DFT results

Compound, Symmetry, Method, C_abs/V of a small sphere in water (400–700 nm) [μm²/μm³], C_abs/V of a small sphere in water (700–1350 nm) [μm²/μm³]
ZrNi4Al3, R-3m, DFT (r2SCAN), 22, 6.3
Sr-Zn-Bi compound Sr2Zn2Bi3, Cmcm, r2SCAN+rVV10, 13, 6.0